Relaxed structures from a DFT study of these cases:
- F on N's site with added H near the interface of Si3N4 on the polar faces of GaN
- F on N's site near the interface of Si3N4 on the polar faces of GaN

They can include metastable forms and reference structures, such as a clean host or a free molecule. Learned potentials proposed many of the starting structures, and made any amorphous part.

A periodic cell (FGa75H21N145Si50), relaxed in r2SCAN:
292
Lattice="11.4786 0 0 -0.4415 11.4701 0 -0.2932 -0.2245 23.9293" pbc="T T T"
H 7.25 10.348 0.015
N 10.148 1.226 0.45
N 0.015 6.626 0.546
N 9.172 4.397 0.682
N 6.978 1.962 0.794
N 3.821 2.709 0.84
N 0.746 3.561 0.84
N 6.107 4.977 0.757
N 2.138 8.855 0.847
N 10.52 9.632 0.79
N 4.287 11.088 0.782
N 1.665 0.422 0.856
N 3.029 5.776 0.87
N 8.281 7.351 0.915
N 5.232 8.078 0.877
N 7.407 10.413 1.009
Ga 8.723 2.491 1.252
Ga 10.113 7.836 1.346
Ga 9.223 10.967 1.337
Ga 0.386 1.676 1.369
Ga 5.675 3.167 1.405
Ga 10.936 4.873 1.424
Ga 7.825 5.551 1.44
Ga 4.728 6.26 1.407
Ga 1.757 7.027 1.383
Ga 0.813 10.177 1.414
Ga 6.512 0.273 1.452
Ga 3.353 0.896 1.459
Ga 2.566 4.082 1.468
Ga 6.969 8.62 1.525
Ga 3.89 9.337 1.493
N 0.336 1.736 3.347
N 8.781 2.487 3.271
N 10.949 4.83 3.345
N 10.073 7.835 3.303
N 9.209 10.92 3.318
N 6.512 0.191 3.403
N 3.45 0.939 3.41
N 5.631 3.247 3.362
N 2.549 3.997 3.41
N 7.846 5.522 3.35
N 4.787 6.312 3.376
N 1.658 7.086 3.37
N 6.962 8.62 3.426
N 3.876 9.362 3.412
N 0.775 10.112 3.39
Ga 1.657 0.441 4
Ga 10.075 1.222 4.004
Ga 6.994 1.989 3.958
Ga 3.879 2.727 4.026
Ga 0.783 3.506 4.003
Ga 9.191 4.257 3.971
Ga 6.074 5.02 4.003
Ga 2.997 5.804 3.985
Ga -0.095 6.605 4.043
Ga 8.3 7.32 3.962
Ga 5.202 8.081 4.044
Ga 2.093 8.859 4.038
Ga 10.498 9.608 4.029
Ga 7.437 10.419 4.004
Ga 4.324 11.151 4.059
N 6.994 1.979 5.931
N 9.2 4.26 5.923
N 6.07 5.009 5.94
N 8.222 7.301 5.856
N 1.667 0.442 5.974
N 10.084 1.201 5.973
N 3.88 2.735 5.977
N 0.793 3.504 5.962
N 2.99 5.805 5.95
N -0.121 6.589 5.994
N 5.182 8.095 5.977
N 2.099 8.876 5.992
N 10.486 9.565 6.009
N 7.447 10.409 5.959
N 4.331 11.154 6.004
Ga 7.84 5.526 6.526
Ga 6.965 8.616 6.545
Ga 6.554 0.2 6.599
Ga 3.434 0.959 6.618
Ga 0.37 1.725 6.629
Ga 8.752 2.483 6.579
Ga 5.654 3.232 6.587
Ga 2.562 4.022 6.6
Ga 10.961 4.79 6.582
Ga 4.762 6.296 6.583
Ga 1.671 7.085 6.592
Ga 3.868 9.368 6.618
Ga 0.766 10.136 6.647
Ga 9.215 10.879 6.628
Ga 9.914 7.772 6.745
N 8.761 2.512 8.534
N 5.677 3.239 8.539
N 11.005 4.781 8.546
N 7.858 5.526 8.463
N 4.809 6.292 8.531
N 1.765 7.095 8.541
N 6.987 8.642 8.492
N 6.573 0.195 8.564
N 3.498 0.999 8.575
N 0.401 1.736 8.612
N 2.588 4.027 8.566
N 3.895 9.363 8.56
N 0.887 10.246 8.62
N 9.241 10.93 8.605
Ga 8.439 7.364 8.892
Ga 9.199 4.319 9.12
Ga 6.141 5.02 9.146
Ga 5.251 8.086 9.129
Ga 10.079 1.282 9.208
Ga 6.999 1.984 9.187
Ga 3.928 2.773 9.221
Ga 3.065 5.802 9.199
Ga 0.125 6.458 9.235
Ga 2.14 8.883 9.245
Ga 7.464 10.386 9.195
Ga 4.345 11.144 9.174
Ga 1.79 0.519 9.299
Ga 0.856 3.503 9.259
F 10.796 8.227 9.267
Ga 10.687 10.074 9.51
N 8.432 7.406 10.899
N 9.231 4.345 11.044
N 6.185 5.003 11.097
N 3.044 5.807 11.147
N -0.001 6.582 11.119
N 5.278 8.051 11.066
N 4.3 11.101 11.114
N 10.081 1.261 11.15
N 7.012 1.967 11.157
N 3.932 2.777 11.178
N 2.162 8.842 11.203
N 7.464 10.404 11.164
N 1.766 0.456 11.292
N 0.858 3.52 11.255
N 10.596 9.838 11.453
Ga 7.058 8.572 11.646
Ga 6.501 0.155 11.714
Ga 8.784 2.582 11.7
Ga 10.984 4.836 11.699
Ga 7.929 5.668 11.655
Ga 4.839 6.257 11.701
Ga 10.143 7.921 11.694
Ga 3.966 9.284 11.748
Ga 5.707 3.243 11.781
Ga 3.541 0.989 11.869
Ga 0.374 1.713 11.873
Ga 2.632 4.061 11.93
Ga 1.725 7.05 11.85
Ga 9.121 11.045 11.955
Ga 0.992 10.136 12.085
H 0.211 1.509 13.406
N 6.117 -0.01 13.543
H 3.854 1.158 13.463
N 8.954 2.961 13.553
N 10.81 5.198 13.612
N 8.112 5.795 13.589
N 5.032 6.105 13.599
N 10.026 7.826 13.604
N 7.012 8.28 13.553
N 4.085 8.683 13.742
N 2.962 4.281 13.804
N 1.428 7.135 13.759
N 5.594 3.148 13.863
N 9.035 0.006 13.953
H -0.006 4.535 14.048
N 1.61 9.828 13.989
H 6.563 3.391 14.102
Si 9.156 4.586 14.078
Si 8.428 7.432 14.126
H 4.293 9.621 14.12
Si 5.526 7.614 14.179
Si -0.2 6.844 14.264
Si 4.571 4.655 14.356
H 0.455 2.654 14.462
Si 2.416 8.338 14.495
H 9.333 10.981 14.507
Si 5.578 1.325 14.554
Si 6.963 11.185 14.626
Si 8.83 1.731 14.721
N 0.56 3.394 15.161
N 7.248 1.382 15.275
Si 2.184 3.904 15.271
Si 0.909 10.598 15.273
N 1.525 0.806 15.512
N 9.2 4.333 15.746
N 10.681 10.641 15.685
N 3.377 2.733 15.846
N 8.486 7.867 15.839
N 4.657 0.447 15.901
N 10.097 1.838 15.915
N 5.713 7.651 15.894
N 6.601 10.174 15.927
N -0.377 6.793 16.014
N 4.717 4.83 16.088
Si 10.613 3.462 16.175
N 2.822 8.038 16.178
Si -0.101 0.805 16.288
Si 3.027 1.173 16.283
H 9.044 5.119 16.364
N 1.959 5.253 16.4
Si 7.055 8.588 16.437
Si 9.812 7.585 16.894
Si 4.397 7.923 16.901
N 1.299 10.024 16.91
Si 5.278 10.861 16.919
Si 4.545 3.337 16.981
H 6.422 2.05 17.06
Si 3.455 5.391 17.204
Si 0.506 5.752 17.154
Si -0.356 10.195 17.309
N 4.263 9.57 17.535
N 11.073 4.21 17.613
Si 2.525 9.16 17.611
N 5.698 2.352 17.718
H 6.814 6.037 17.83
N 2.596 1.348 17.929
N 10.307 8.912 17.943
N -0.141 0.314 18.009
N 9.399 6.433 18.083
N 4.08 6.692 18.101
N 6.859 0.116 18.174
N 3.5 3.997 18.197
N 7.096 8.76 18.151
H 2.054 0.606 18.343
N 0.608 6.744 18.591
H 8.74 2.133 18.661
Si 7.929 5.985 18.79
Si 2.673 2.727 18.937
Si 7.375 10.354 18.882
N 9.644 2.2 19.121
Si 10.062 3.881 19.053
Si 5.915 1.268 19.152
N 8.355 4.42 19.334
N 2.115 8.841 19.342
Si 10.362 0.679 19.424
Si 10.568 6.506 19.371
N 8.981 10.665 19.505
Si 10.111 9.288 19.647
Si 6.504 8.118 19.718
Si 4.281 6.27 19.827
Si 1.607 7.261 19.948
N 4.977 -0.073 19.952
N 1.298 3.02 19.966
N 3.814 2.292 20.119
N 10.928 4.971 20.076
N 5.428 4.893 20.168
N 7.499 6.852 20.243
N 2.568 5.853 20.273
N 9.899 7.762 20.318
N 4.897 7.917 20.275
N 6.64 9.747 20.316
N 6.401 2.467 20.369
Si 7.114 4.033 20.436
N 2.142 0.312 20.508
Si 1.123 4.645 20.617
N -0.026 9.88 20.599
Si 1.719 10.057 20.587
Si 3.775 0.733 20.796
Si 4.895 3.359 20.757
Si 4.78 9.73 20.805
N 10.987 0.927 21.138
Si 1.127 1.59 21.056
H -0.386 10.694 21.115
Si 8.693 7.362 21.47
H 0.163 8.223 21.526
N 0.703 7.359 21.567
N 3.137 9.87 21.679
Si 7.258 10.085 21.918
N 8.36 0.276 22.146
N 7.356 4.298 22.174
N 0.769 4.82 22.325
N 8.203 8.737 22.318
N 4.506 3.63 22.411
N 9.542 6.016 22.361
N 5.527 10.142 22.406
H 7.559 0.816 22.496
N 4.074 0.933 22.474
Si 9.798 1.249 22.505
N 1.667 2.291 22.541
N 10.114 3.024 22.519
H 5.484 6.116 22.558
Si -0.168 6.229 22.654
Si 8.962 4.387 22.837
Si 5.774 4.719 22.939
Si 3.419 2.398 23.048
Si 0.372 3.343 23.047
Si 4.046 10.821 22.962
H 10.162 9.401 23.698
H 7.943 7.278 23.833
H 4.961 7.905 23.786
H 1.891 8.63 23.754

A periodic cell (FGa75H21N145Si50), relaxed in r2SCAN:
292
Lattice="11.4786 0 0 -0.4415 11.4701 0 -0.2932 -0.2245 23.9293" pbc="T T T"
H 7.316 10.263 0.036
N 10.173 1.217 0.452
N 0.045 6.619 0.538
N 9.188 4.392 0.682
N 1.7 0.414 0.846
N 7.006 1.95 0.798
N 3.851 2.7 0.841
N 0.778 3.552 0.831
N 6.148 4.968 0.767
N 3.081 5.763 0.844
N 2.184 8.853 0.828
N 10.554 9.624 0.79
N 4.315 11.082 0.785
N 8.318 7.346 0.932
N 5.287 8.072 0.904
N 7.443 10.388 1.029
Ga 8.751 2.484 1.255
Ga 1.809 7.02 1.341
Ga 9.257 10.957 1.347
Ga 6.547 0.255 1.446
Ga 0.419 1.665 1.359
Ga 5.706 3.158 1.408
Ga 10.96 4.856 1.403
Ga 4.77 6.252 1.412
Ga 10.149 7.829 1.35
Ga 0.852 10.168 1.404
Ga 3.384 0.889 1.461
Ga 2.598 4.078 1.457
Ga 7.86 5.552 1.466
Ga 3.934 9.328 1.496
Ga 7.02 8.6 1.584
N 0.372 1.719 3.336
N 8.812 2.482 3.272
N 10.981 4.797 3.312
N 1.73 7.081 3.319
N 10.13 7.823 3.307
N 9.248 10.909 3.329
N 6.553 0.178 3.404
N 3.486 0.931 3.412
N 5.671 3.246 3.369
N 2.588 3.99 3.398
N 7.895 5.54 3.386
N 4.838 6.305 3.38
N 3.929 9.352 3.416
N 0.818 10.102 3.38
N 7.03 8.595 3.487
Ga 1.692 0.428 3.998
Ga 10.111 1.217 4.002
Ga 7.028 1.979 3.959
Ga 3.915 2.721 4.023
Ga 0.822 3.488 3.985
Ga 9.228 4.251 3.973
Ga 6.121 5.018 4.019
Ga 3.047 5.794 3.971
Ga -0.013 6.567 3.965
Ga 8.392 7.32 4.046
Ga 2.138 8.847 4.02
Ga 10.545 9.598 4.03
Ga 7.477 10.414 4.026
Ga 5.249 8.07 4.063
Ga 4.362 11.145 4.058
N 7.019 1.973 5.932
N 0.839 3.468 5.938
N 9.228 4.258 5.925
N 3.061 5.785 5.934
N 0.024 6.489 5.864
N 1.696 0.425 5.975
N 10.109 1.201 5.966
N 3.917 2.728 5.973
N 6.134 5.021 5.963
N 8.395 7.33 5.993
N 5.248 8.089 5.999
N 2.141 8.866 5.971
N 10.531 9.556 6.012
N 7.476 10.405 5.982
N 4.36 11.15 6.003
Ga 6.575 0.198 6.608
Ga 3.457 0.953 6.614
Ga 0.396 1.71 6.629
Ga 8.774 2.482 6.578
Ga 5.685 3.233 6.585
Ga 2.593 4.012 6.587
Ga 11.009 4.745 6.56
Ga 7.904 5.546 6.554
Ga 4.806 6.291 6.599
Ga 1.745 7.061 6.563
Ga 7.037 8.61 6.578
Ga 3.903 9.363 6.61
Ga 0.8 10.12 6.638
Ga 9.246 10.881 6.635
Ga 10.221 7.699 6.745
N 8.73 2.551 8.531
N 5.662 3.242 8.539
N 2.585 4.027 8.548
N 10.999 4.742 8.515
N 7.857 5.575 8.5
N 1.732 7.096 8.508
N 6.946 8.662 8.527
N 6.549 0.204 8.572
N 3.463 0.984 8.573
N 0.401 1.737 8.609
N 4.786 6.298 8.55
N 3.859 9.379 8.552
N 0.805 10.18 8.628
N 9.2 11.035 8.592
Ga -0.143 6.657 8.906
Ga 9.208 4.335 9.122
Ga 5.18 8.106 9.141
Ga 10.066 1.34 9.2
Ga 6.986 1.992 9.192
Ga 3.898 2.768 9.214
Ga 0.844 3.531 9.238
Ga 6.099 5.009 9.165
Ga 2.997 5.811 9.19
Ga 8.1 7.319 9.212
F 9.629 8.526 9.238
Ga 2.106 8.859 9.228
Ga 7.456 10.425 9.21
Ga 4.32 11.151 9.18
Ga 1.749 0.491 9.296
Ga 10.6 10.098 9.504
N -0.121 6.709 10.921
N 9.171 4.373 11.046
N 10.052 1.287 11.146
N 6.109 4.998 11.115
N 2.974 5.832 11.137
N 8.273 7.364 11.09
N 5.22 8.07 11.079
N 4.268 11.114 11.119
N 6.982 1.981 11.161
N 3.881 2.783 11.171
N 0.81 3.573 11.235
N 2.12 8.872 11.185
N 7.433 10.416 11.18
N 1.719 0.469 11.283
N 10.558 9.85 11.447
Ga 10.938 4.941 11.59
Ga 6.467 0.175 11.719
Ga 8.759 2.602 11.702
Ga 4.764 6.274 11.708
Ga 10.058 7.946 11.693
Ga 6.961 8.62 11.733
Ga 5.65 3.232 11.783
Ga 7.83 5.618 11.757
Ga 1.615 7.085 11.758
Ga 3.909 9.303 11.756
Ga 3.492 0.997 11.869
Ga 0.341 1.759 11.858
Ga 2.585 4.085 11.923
Ga 9.095 11.072 11.956
Ga 0.944 10.152 12.076
H 0.2 1.539 13.392
H 3.795 1.15 13.455
N 10.782 5.226 13.547
N 6.098 0.004 13.55
N 8.931 2.968 13.556
N 4.998 6.114 13.601
N 9.975 7.831 13.603
N 6.965 8.298 13.61
N 8.059 5.782 13.661
N 1.376 7.149 13.703
N 4.046 8.689 13.745
N 2.947 4.283 13.796
N 5.572 3.147 13.864
H -0.016 4.559 13.942
N 9.017 0.014 13.956
N 1.575 9.832 13.979
H 6.544 3.393 14.089
Si 9.149 4.589 14.08
Si 8.387 7.432 14.148
H 4.246 9.624 14.135
Si -0.236 6.855 14.245
Si 5.481 7.618 14.202
H 0.436 2.674 14.437
Si 4.55 4.657 14.355
Si 2.373 8.335 14.474
H 9.316 10.987 14.508
Si 5.572 1.335 14.571
Si 6.945 11.189 14.632
Si 8.816 1.739 14.726
N 0.542 3.416 15.134
N 7.236 1.387 15.286
Si 2.167 3.91 15.26
Si 0.887 10.605 15.268
N 1.507 0.813 15.511
N 9.213 4.343 15.744
N 10.659 10.649 15.683
N 3.358 2.739 15.844
N 4.641 0.454 15.904
N 10.088 1.848 15.913
N 5.684 7.649 15.911
N 8.464 7.871 15.854
N 6.577 10.177 15.93
N -0.394 6.798 16.001
N 4.704 4.831 16.087
Si 10.617 3.47 16.167
N 2.792 8.04 16.164
Si -0.116 0.81 16.288
Si 3.01 1.178 16.281
H 9.048 5.128 16.36
N 1.949 5.259 16.39
Si 7.03 8.59 16.443
Si 9.8 7.589 16.895
Si 4.363 7.924 16.902
N 1.278 10.03 16.903
Si 5.258 10.863 16.922
Si 4.531 3.338 16.979
H 6.413 2.056 17.062
Si 0.496 5.759 17.144
Si 3.44 5.39 17.202
Si -0.375 10.201 17.306
N 4.236 9.573 17.53
N 11.076 4.211 17.61
Si 2.5 9.163 17.604
N 5.686 2.355 17.718
H 6.808 6.043 17.834
N 2.589 1.348 17.929
N 10.295 8.915 17.943
N -0.153 0.319 18.008
N 9.395 6.433 18.083
N 4.054 6.694 18.101
N 6.849 0.116 18.174
N 3.488 3.997 18.196
N 7.082 8.764 18.154
H 2.048 0.604 18.344
N 0.602 6.749 18.582
H 8.735 2.138 18.673
Si 7.925 5.987 18.791
Si 2.669 2.725 18.939
Si 7.368 10.357 18.884
Si 10.062 3.883 19.048
N 9.642 2.204 19.127
Si 5.909 1.269 19.152
N 8.354 4.421 19.33
N 2.105 8.843 19.338
Si 10.358 0.682 19.427
Si 10.565 6.508 19.369
N 8.975 10.669 19.509
Si 10.106 9.291 19.65
Si 6.501 8.119 19.721
Si 4.274 6.269 19.825
Si 1.602 7.26 19.94
N 4.976 -0.074 19.952
N 1.293 3.018 19.965
N 3.812 2.293 20.123
N 10.928 4.974 20.072
N 5.425 4.895 20.165
N 7.498 6.853 20.246
N 2.562 5.851 20.269
N 9.896 7.763 20.319
N 4.893 7.915 20.272
N 6.639 9.747 20.32
N 6.401 2.468 20.365
Si 7.116 4.031 20.434
N 2.143 0.31 20.508
Si 1.123 4.645 20.611
N -0.03 9.881 20.601
Si 1.717 10.055 20.588
Si 3.776 0.731 20.798
Si 4.896 3.361 20.757
Si 4.779 9.728 20.807
N 10.99 0.925 21.139
Si 1.132 1.588 21.055
H -0.388 10.696 21.116
Si 8.693 7.362 21.474
H 0.162 8.222 21.522
N 0.704 7.358 21.559
N 3.137 9.866 21.68
Si 7.257 10.086 21.922
N 8.365 0.275 22.157
N 7.368 4.292 22.171
N 0.775 4.818 22.319
N 8.203 8.736 22.323
N 4.524 3.626 22.417
N 9.548 6.016 22.363
N 5.53 10.135 22.407
H 7.569 0.812 22.523
N 4.082 0.927 22.474
Si 9.808 1.245 22.509
N 1.683 2.289 22.536
N 10.127 3.021 22.523
H 5.501 6.109 22.57
Si -0.161 6.227 22.648
Si 8.973 4.384 22.837
Si 5.795 4.711 22.948
Si 3.436 2.393 23.049
Si 0.389 3.339 23.041
Si 4.054 10.816 22.964
H 1.947 8.65 23.735
H 10.192 9.396 23.699
H 5.043 7.91 23.814
H 7.962 7.278 23.851

A periodic cell (FGa75H21N145Si50, charge +1, net moment 1 μB), relaxed in r2SCAN:
292
Lattice="11.4786 0 0 -0.4415 11.4701 0 -0.2932 -0.2245 23.9293" pbc="T T T"
H 7.264 10.296 0.03
N 10.165 1.227 0.449
N 0.037 6.625 0.543
N 9.184 4.398 0.684
N 1.691 0.426 0.848
N 6.998 1.961 0.804
N 3.844 2.709 0.841
N 0.769 3.559 0.834
N 6.137 4.977 0.765
N 2.175 8.858 0.824
N 10.544 9.632 0.786
N 4.307 11.09 0.786
N 3.069 5.769 0.857
N 8.308 7.352 0.931
N 5.272 8.078 0.896
N 7.426 10.401 1.02
Ga 8.744 2.492 1.247
Ga 1.799 7.027 1.339
Ga 10.14 7.835 1.338
Ga 9.24 10.969 1.32
Ga 6.533 0.268 1.445
Ga 0.408 1.674 1.355
Ga 5.695 3.168 1.404
Ga 10.953 4.863 1.402
Ga 4.762 6.259 1.406
Ga 0.846 10.177 1.384
Ga 3.378 0.898 1.454
Ga 2.589 4.081 1.456
Ga 7.85 5.555 1.454
Ga 3.923 9.337 1.49
Ga 7.004 8.613 1.561
N 0.361 1.729 3.338
N 8.802 2.493 3.273
N 10.972 4.809 3.321
N 1.718 7.089 3.329
N 10.116 7.834 3.311
N 9.229 10.926 3.31
N 6.54 0.189 3.405
N 3.477 0.941 3.41
N 5.659 3.255 3.369
N 2.577 3.997 3.402
N 7.882 5.542 3.38
N 4.827 6.314 3.381
N 3.916 9.361 3.414
N 0.816 10.114 3.367
N 7.01 8.609 3.471
Ga 1.686 0.441 3.986
Ga 10.098 1.229 3.993
Ga 7.017 1.99 3.953
Ga 3.906 2.729 4.02
Ga 0.813 3.495 3.984
Ga 9.217 4.257 3.969
Ga 6.108 5.023 4.013
Ga 3.038 5.8 3.966
Ga -0.022 6.575 3.952
Ga 8.356 7.326 4
Ga 2.128 8.858 4.013
Ga 10.536 9.633 3.976
Ga 7.463 10.425 4.009
Ga 5.234 8.079 4.054
Ga 4.351 11.154 4.053
N 7.011 1.983 5.931
N 0.824 3.485 5.945
N 9.22 4.268 5.928
N 3.043 5.795 5.938
N -0.002 6.516 5.891
N 1.688 0.437 5.97
N 10.098 1.209 5.965
N 3.907 2.736 5.975
N 6.124 5.028 5.961
N 8.354 7.336 5.965
N 5.234 8.095 5.994
N 2.131 8.872 5.971
N 10.526 9.602 5.971
N 7.463 10.413 5.971
N 4.349 11.156 6.001
Ga 7.89 5.543 6.549
Ga 10.161 7.776 6.503
Ga 6.563 0.208 6.6
Ga 3.449 0.96 6.613
Ga 0.386 1.718 6.622
Ga 8.764 2.486 6.577
Ga 5.676 3.238 6.583
Ga 2.585 4.017 6.588
Ga 10.992 4.754 6.563
Ga 4.796 6.297 6.592
Ga 1.741 7.075 6.565
Ga 7.01 8.629 6.568
Ga 3.896 9.373 6.606
Ga 0.804 10.136 6.628
Ga 9.223 10.898 6.623
N 8.739 2.533 8.534
N 5.662 3.243 8.539
N 10.993 4.749 8.522
N 7.872 5.578 8.497
N 4.793 6.301 8.546
N 1.739 7.1 8.516
N 6.961 8.662 8.521
N 6.544 0.205 8.566
N 3.453 0.979 8.573
N 0.389 1.727 8.604
N 2.579 4.026 8.554
N 3.865 9.376 8.55
N 0.799 10.161 8.616
N 9.199 10.975 8.592
F 9.853 8.277 8.938
Ga 9.2 4.318 9.135
Ga 0.008 6.525 9.076
Ga 5.186 8.106 9.145
Ga 10.065 1.301 9.205
Ga 6.984 1.991 9.194
Ga 3.899 2.76 9.219
Ga 6.105 5.008 9.165
Ga 3.027 5.798 9.2
Ga 8.102 7.322 9.205
Ga 2.119 8.871 9.24
Ga 7.437 10.427 9.215
Ga 4.317 11.153 9.183
Ga 1.736 0.476 9.293
Ga 0.85 3.501 9.25
Ga 10.587 10.011 9.472
N -0.087 6.669 10.993
N 10.053 1.268 11.146
N 9.184 4.364 11.053
N 6.128 4.998 11.113
N 2.991 5.82 11.142
N 8.312 7.386 11.066
N 5.233 8.065 11.079
N 4.269 11.108 11.118
N 6.985 1.979 11.159
N 3.888 2.773 11.171
N 0.82 3.549 11.241
N 2.131 8.855 11.189
N 7.427 10.415 11.178
N 1.712 0.447 11.271
N 10.547 9.806 11.405
Ga 10.948 4.893 11.645
Ga 6.463 0.177 11.728
Ga 8.761 2.589 11.709
Ga 4.783 6.268 11.716
Ga 10.078 7.925 11.723
Ga 6.972 8.619 11.736
Ga 5.656 3.228 11.789
Ga 7.849 5.624 11.752
Ga 1.658 7.071 11.806
Ga 3.922 9.3 11.767
Ga 3.485 0.984 11.876
Ga 0.344 1.733 11.864
Ga 2.598 4.069 11.934
Ga 9.094 11.054 11.951
Ga 0.948 10.135 12.07
H 0.205 1.522 13.396
H 3.731 1.126 13.451
N 6.102 0.014 13.557
N 8.939 2.964 13.557
N 10.791 5.215 13.574
N 5.009 6.111 13.604
N 9.989 7.826 13.616
N 6.976 8.291 13.606
N 8.074 5.784 13.651
N 1.391 7.14 13.726
N 4.055 8.69 13.748
N 2.951 4.285 13.8
N 5.578 3.142 13.869
N 9.026 0.003 13.951
H -0.015 4.548 13.991
N 1.571 9.825 13.974
H 6.55 3.392 14.089
Si 9.15 4.584 14.092
H 4.255 9.624 14.141
Si 8.396 7.431 14.159
Si 5.489 7.616 14.208
Si -0.224 6.848 14.266
Si 4.555 4.656 14.364
H 0.446 2.664 14.453
Si 2.381 8.337 14.489
H 9.325 10.979 14.51
Si 5.599 1.34 14.596
Si 6.954 11.184 14.634
Si 8.832 1.733 14.729
N 0.548 3.413 15.142
N 7.256 1.383 15.294
Si 2.174 3.91 15.27
Si 0.891 10.604 15.267
N 1.515 0.811 15.51
N 10.665 10.648 15.683
N 3.368 2.74 15.846
N 9.21 4.336 15.754
N 4.654 0.46 15.908
N 10.1 1.844 15.914
N 5.691 7.65 15.914
N 8.47 7.869 15.859
N 6.585 10.175 15.932
N -0.39 6.795 16.012
N 4.709 4.834 16.091
Si 10.62 3.466 16.178
N 2.801 8.041 16.17
Si -0.106 0.808 16.294
Si 3.017 1.18 16.284
H 9.043 5.118 16.374
N 1.953 5.26 16.395
Si 7.036 8.59 16.451
Si 9.804 7.587 16.904
Si 4.371 7.926 16.909
N 1.284 10.027 16.901
Si 5.267 10.864 16.93
Si 4.537 3.341 16.986
H 6.428 2.067 17.077
Si 3.445 5.393 17.208
Si 0.501 5.756 17.155
Si -0.37 10.198 17.307
N 4.242 9.576 17.533
N 11.08 4.211 17.617
Si 2.506 9.167 17.611
N 5.693 2.36 17.726
H 6.811 6.042 17.839
N 2.591 1.351 17.93
N 10.299 8.915 17.947
N -0.146 0.316 18.01
N 9.397 6.431 18.088
N 4.06 6.697 18.106
N 6.852 0.117 18.178
N 3.491 3.999 18.199
N 7.085 8.765 18.159
H 2.053 0.606 18.346
N 0.605 6.749 18.589
H 8.734 2.139 18.679
Si 7.926 5.987 18.798
Si 2.671 2.727 18.941
Si 7.371 10.358 18.889
N 9.646 2.203 19.125
Si 10.064 3.883 19.057
Si 5.911 1.27 19.159
N 8.356 4.421 19.337
N 2.107 8.847 19.342
Si 10.361 0.682 19.427
Si 10.567 6.509 19.375
N 8.979 10.669 19.51
Si 6.503 8.12 19.726
Si 10.109 9.293 19.654
Si 4.277 6.272 19.831
Si 1.606 7.264 19.946
N 4.978 -0.074 19.957
N 1.297 3.022 19.968
N 3.816 2.293 20.122
N 10.931 4.975 20.079
N 5.428 4.896 20.17
N 2.565 5.855 20.274
N 7.499 6.855 20.251
N 9.898 7.765 20.323
N 4.895 7.918 20.278
N 6.641 9.748 20.325
N 6.403 2.468 20.373
Si 7.117 4.033 20.438
N 2.144 0.313 20.51
Si 1.127 4.649 20.615
N -0.028 9.883 20.606
Si 1.718 10.059 20.591
Si 3.777 0.734 20.8
Si 4.897 3.362 20.759
Si 4.781 9.729 20.811
N 10.991 0.93 21.14
Si 1.132 1.591 21.056
H -0.387 10.698 21.122
Si 8.694 7.366 21.476
H 0.165 8.228 21.526
N 0.705 7.363 21.565
N 3.137 9.87 21.685
Si 7.261 10.088 21.924
N 8.365 0.279 22.153
N 7.365 4.297 22.176
N 0.777 4.824 22.325
N 8.205 8.739 22.331
N 4.519 3.632 22.418
N 9.548 6.02 22.367
N 5.531 10.139 22.413
H 7.563 0.822 22.497
N 4.081 0.933 22.477
Si 9.805 1.252 22.5
N 1.679 2.293 22.54
N 10.123 3.027 22.523
H 5.497 6.119 22.569
Si -0.162 6.231 22.646
Si 8.97 4.389 22.835
Si 5.789 4.719 22.942
Si 3.431 2.4 23.048
Si 0.385 3.345 23.041
Si 4.053 10.822 22.963
H 1.942 8.646 23.731
H 10.178 9.396 23.694
H 7.957 7.286 23.85
H 5.02 7.913 23.806
